- amorphous-phase InGaZnO4, O atom (neighbours Ga at 1.80 Å (which has 4 O), Zn at 1.93 Å (4 O), In at 2.09 Å (5 O)), defect-free, quenched sample 1, rearranged to a lower form, 1 eV broadening, energy scale calibrated to ZnO's measured peak: LAK with a full core hole on r²SCAN geometries (remark: not checked against measurements; a learned potential made the glass) O K-edge XANES peak height (absolute cross section, peak 1 of 3) 0.85 Mb, absolute height of the 2nd of 3 peaks in the oxygen K-edge absorption spectrum 0.97 Mb, maximum cross-section of the 3rd of 3 peaks in the O K-edge absorption spectrum 0.38 Mb